Computed values

| Crystal | Case | Theory | Remark | C_Q(⁷¹Ga) [MHz] | Electric-field-gradient (EFG) asymmetry η |
|---|---|---|---|---|---|
| amorphous InGaZnO4 (a-InGaZnO4) | Ga atom (neighbours O at 1.83, 1.84 and 1.84 Å; H at 1.71 Å; nearest metal Ga at 3.06 Å; 1.71 Å from the defect) at an O vacancy holding two H (charge +2; as one H on metal and a hydroxyl; the missing O was bonded to 2 Ga and 1 Zn; nearest metals Ga at 1.8 Å, Ga at 1.9 Å, Zn at 2.5 Å, Zn at 3.9 Å and Ga at 3.9 Å) | HSE06 on r²SCAN geometries | such values missed their lab check; a learned potential made the glass | -18.1 | 0.76 |